DFT results

| Crystal | Functional | Remark | Φ_Bn [eV] | Φ_Bp [eV] |
|---|---|---|---|---|
| hexagonal Mg (0001) on rhombohedral RbLuO₂ (10-14) | r2SCAN+rVV10 with HSE06 band edges | this method failed a lab check: a barrier's change between two metals on one substrate | 1.83 | 3.34 |
| hexagonal Zr₅Al₃C (10-10) on orthorhombic SrBi₂Ta₂O₉ (100), lattice match 2 | r2SCAN+rVV10 with HSE06 band edges | this method failed a lab check: a barrier's change between two metals on one substrate | 0.958 | 2.78 |